Crystal  System  Method  Remark  Result
hydrolytic Si–H bond scission in Si(SiH3)2F–H promoted by the acid H3O⁺ in aqueous solution (silicon cluster model)  3 additional explicit H₂O, etchant at 1 mol L⁻¹, associative reaction path  r2SCAN-D4/SMD//B3LYP-D4  this method missed its lab check; probably too high, as the hydronium must stay beside the bond  maximum Gibbs energy rise from the reactants or any minimum to a later transition state at 25 °C 87.7 kJ/mol; log10 of the Eyring rate constant per bond (s⁻¹) at 25 °C and 1 M etchant -2.6
aqueous-phase oxidation of the germanium–silicon bond in GeH2(SiH3)-SiH3 (a model cluster for SiGe) using H2O2 as the oxidant along with HCl  one-step oxidation by 1 molar preassociated etchant with 3 added explicit waters  r2SCAN-D4/SMD//B3LYP-D4  this method missed its lab check; another saddle is lower in this method; ωB97M-V's barriers for Ge and SiGe are far above those from measured etch rates  maximum Gibbs energy rise from the reactants or any minimum to a later transition state at 25 °C 99.5 kJ/mol; log10 of the Eyring rate constant per bond (s⁻¹) at 25 °C and 1 M preassociated etchant -4.6
Cd–Se oxidation by H2O2(aq) in CdSe modeled as the Cd(OH)(H2O)2-SeH cluster  3 additional explicit waters, etchant concentration 1 mol L⁻¹, via a stepwise oxidation mechanism, not the lowest route located  LC-ωPBE-D3(BJ)/SMD//B3LYP-D4  this method missed its lab check; the vibrations don't confirm a saddle; the metal has fewer neighbors than in many solids, so may react far more easily than its film; the metal may hold too few waters; ωB97M-V's barriers on metals are below measured ones  maximum Gibbs energy rise from the reactants or any minimum to a later transition state at 25 °C 149.5 kJ/mol
aqueous cleavage of the Si-Si bond of Si(OH)3-SiH2CH3 (a cluster model of carbon-doped silicon) by HF  explicit solvation by 3 further H2O, 1 mol dm⁻³ etchant, associative mechanism as an alternative to the lowest route found  ωB97M-V/C-PCM//B3LYP-D4  this method missed its lab check  maximum Gibbs energy rise from the reactants or any minimum to a later transition state at 25 °C 129.4 kJ/mol
the aqueous cleavage of the Si-N bond of Si(CH3)(OH)2-NHSiH3 (a cluster model of SiCN) by OH⁻ with N(CH3)4⁺  3 further explicit waters, etchant at 1 mol/L, its parts already together, associative path  PBE0-D3(BJ)/SMD//B3LYP-D4  this method missed its lab check; ωB97M-V's Si-N barriers are far below those from measured etch rates  maximum Gibbs energy rise from the reactants or any minimum to a later transition state at 25 °C 73.1 kJ/mol; log10 of the Eyring rate constant per bond (s⁻¹) at 25 °C and 1 M preassociated etchant 0.0
the aqueous oxidation of the Ge-Ge bond of GeH3-GeH3 (a cluster model of germanium) by H2SO5  3 further explicit waters, etchant at 1 mol/L, its parts already together, one-step oxidation  PBE0-D3(BJ)/SMD//B3LYP-D4  this method missed its lab check; B3LYP-D4 and ωB97M-V disagree, so the saddle may be misplaced; ωB97M-V's barriers for Ge and SiGe are far above those from measured etch rates  maximum Gibbs energy rise from the reactants or any minimum to a later transition state at 25 °C 123.3 kJ/mol; log10 of the Eyring rate constant per bond (s⁻¹) at 25 °C and 1 M preassociated etchant -8.8
aqueous Si(SiH3)3-H + HF2⁻ reaction (Si-H cleavage, Si cluster model)  4 additional explicit H₂O, etchant at 1 mol L⁻¹, associative reaction path  LC-ωPBE-D3(BJ)/SMD//B3LYP-D4  this method missed its lab check  maximum Gibbs energy rise from the reactants or any minimum to a later transition state at 25 °C 88.4 kJ/mol; log10 of the Eyring rate constant per bond (s⁻¹) at 25 °C and 1 M etchant -2.7
the aqueous cleavage of the Zr-O bond of Zr(OH)F2-OZr(OH)3 (a cluster model of ZrO2) by HF  3 further explicit waters, etchant at 1 mol/L, a path on which the metal first binds the new group  r2SCAN-D4/SMD//B3LYP-D4  this method missed its lab check; the metal has fewer neighbors than in many solids, so may react far more easily than its film; the metal may hold too few waters; ωB97M-V's barriers on metals are below measured ones; forms with a further bridge, which can be much lower, were left out  maximum Gibbs energy rise from the reactants or any minimum to a later transition state at 25 °C 50.7 kJ/mol; log10 of the Eyring rate constant per bond (s⁻¹) at 25 °C and 1 M etchant 3.9
the aqueous cleavage of the Sn-O bond of Sn(OH)3-OSn(OH)3 (a cluster model of SnO2) by H3PO4  2 further explicit waters, etchant at 1 mol/L, an alternative to the lowest path found, a path on which the metal first binds the new group  ωB97M-V/SMD//B3LYP-D4  this method missed its lab check; the metal has fewer neighbors than in many solids, so may react far more easily than its film; the metal may hold too few waters; ωB97M-V's barriers on metals are below measured ones; forms with a further bridge, which can be much lower, were left out  maximum Gibbs energy rise from the reactants or any minimum to a later transition state at 25 °C 58.2 kJ/mol
reaction of HF2⁻ with SiF3-CH2F in water that breaks the Si-C bond (cluster model of an as-made or post-plasma low-k film)  3 additional explicit H₂O, etchant at 1 mol L⁻¹, associative reaction path  ωB97M-V/C-PCM//B3LYP-D4  this method missed its lab check  maximum Gibbs energy rise from the reactants or any minimum to a later transition state at 25 °C 96.7 kJ/mol; log10 of the Eyring rate constant per bond (s⁻¹) at 25 °C and 1 M etchant -4.2
the aqueous cleavage of the Al-N bond of Al(OH)2(H2O)-NH2 (a cluster model of AlN) by H3PO4  3 further explicit waters, etchant at 1 mol/L, a path on which the metal first binds the new group  r2SCAN-D4/SMD//B3LYP-D4  this method missed its lab check; the metal has fewer neighbors than in many solids, so may react far more easily than its film; the metal may hold too few waters; ωB97M-V's barriers on metals are below measured ones  maximum Gibbs energy rise from the reactants or any minimum to a later transition state at 25 °C 41.3 kJ/mol; log10 of the Eyring rate constant per bond (s⁻¹) at 25 °C and 1 M etchant 5.6
the aqueous cleavage of the Si-O bond of Si(OSiH3)(OH)2-OH (a cluster model of SiO2) by HF with HCl  3 further explicit waters, etchant at 1 mol/L, its parts already together, a second alternative to the lowest path found, associative path  ωB97M-V/C-PCM//B3LYP-D4  this method missed its lab check  maximum Gibbs energy rise from the reactants or any minimum to a later transition state at 25 °C 64.8 kJ/mol
aqueous cleavage of the Si-As bond of SiF3-AsH2 (a cluster model of arsenic-doped silicon) by water  +3 explicit H2O, pure H2O, associative  DLPNO-CCSD(T)/CBS//B3LYP-D4 plus ωB97M-V/SMD solvation  this method missed its lab check  maximum Gibbs energy rise from the reactants or any minimum to a later transition state at 25 °C 68.1 kJ/mol; log10(k_Eyring/s⁻¹) per bond at 25 °C in pure water 0.9
Si-O bond breaking by acid hydrolysis (H3O⁺, aqueous) in the Si(CH3)(OH)2-OSiH3 cluster model of a low-dielectric-constant organosilicate  no added explicit water, 1 mol L⁻¹ etchant, associative reaction path  ωB97M-V/SMD//B3LYP-D4  this method missed its lab check; with so few waters the barrier may be far off  maximum Gibbs energy rise from the reactants or any minimum to a later transition state at 25 °C 69.5 kJ/mol; log10 of the Eyring rate constant per bond (s⁻¹) at 25 °C and 1 M etchant 0.6; base-10 logarithm of the second-order rate constant per bond in L/(mol·s) from the Eyring equation at 25 °C and infinite dilution 1.9
Si-N bond breaking by H2O (H3PO4-assisted, aqueous, Si3N4 cluster model Si(NHSiH3)2(NH2)-NHSiH3)  3 additional explicit H₂O, etchant at 1 mol L⁻¹, associative reaction path  ωB97M-V/C-PCM//B3LYP-D4  this method missed its lab check; another of the molecules may react from a side branch more easily; ωB97M-V's Si-N barriers are far below those from measured etch rates  maximum Gibbs energy rise from the reactants or any minimum to a later transition state at 25 °C 43.2 kJ/mol; log10 of the Eyring rate constant per bond (s⁻¹) at 25 °C and 1 M etchant 5.2
the aqueous cleavage of the Si-O bond of Si(OSiH3)(OH)2-OH (a cluster model of SiO2) by H2PO4⁻  3 further explicit waters, etchant at 1 mol/L, associative path  ωB97M-V/SMD//B3LYP-D4  this method missed its lab check  maximum Gibbs energy rise from the reactants or any minimum to a later transition state at 25 °C 47.0 kJ/mol; log10 of the Eyring rate constant per bond (s⁻¹) at 25 °C and 1 M etchant 4.6; base-10 logarithm of the second-order rate constant per bond in L/(mol·s) from the Eyring equation at 25 °C and infinite dilution 4.6